DFT results

1. substitutional Ni on the Al site at the Σ3 (111)[1-10] symmetric tilt grain boundary of CsCl-type RuAl, replacing the least crowded aluminum atom, one solute atom for every 0.62 nm²: r²SCAN (remark: not checked against measurements) E_seg relative to a substitutional site in bulk RuAl (negative if bound) -0.22 eV
2. Ti substituting for Ru at the metastable form of the coincidence interface of RuAl(110) with O-terminated α-quartz SiO2(0001), substituting for Ru 0.6 Å from the interface plane, one solute atom per 1.26 nm², matched at 10:6 surface cells, rotated by 0°, SiO2 strained by 1.1% and -1%: r²SCAN (remark: not checked against measurements; an idealized interface, with no sites tried inside the SiO2; the partner has distorted; the clean interface may be only metastable; the host has moments that may be an artifact; the interface was relaxed in a higher electronic state) E_seg relative to a substitutional site in bulk RuAl (negative if bound) -1.89 eV